Computed values

We ran r2SCAN on CuZnSe2 in #156 and found that its minimum ħω_p over polarizations is 0.13 eV, its principal plasma energy ratio ħω_p,mid/ħω_p,max is 1, its solar absorptance of a flat surface is 58 %, its visible light transmittance of a film 10 nm thick is 91 %, its −ε1/ε2 at 633 nm is 0.00 and its reflectance at 633 nm is 6 %. We ran r2SCAN on Ba3C6NF2 in #160 and found that its minimum ħω_p over polarizations is 0.22 eV, its principal plasma energy ratio ħω_p,mid/ħω_p,max is 1, its solar absorptance of a flat surface is 66 %, its visible light transmittance of a film 200 nm thick is 24 %, its −ε1/ε2 at 555 nm is 0.00 and its reflectance at 555 nm is 7 %. We ran r2SCAN on Y2BiGaO5 in #187 and found that its minimum ħω_p over polarizations is 0.02 eV, its principal plasma energy ratio ħω_p,mid/ħω_p,max is 1, its solar absorptance of a flat surface is 55 %, its visible light transmittance of a film 10 nm thick is 67 %, its −ε1/ε2 at 633 nm is 0.00 and its reflectance at 633 nm is 15 %. When Na2Zn15Al2 in #166 (wavelength: 633, thickness: 10) is calculated with PBEsol, the minimum ħω_p over polarizations is 5.07 eV, the principal plasma energy ratio ħω_p,mid/ħω_p,max is 1, the reflectance at 633 nm is 78 %, the −ε1/ε2 at 633 nm is 0.89, the CIELAB lightness is 91 and the CIELAB a* is 0.00.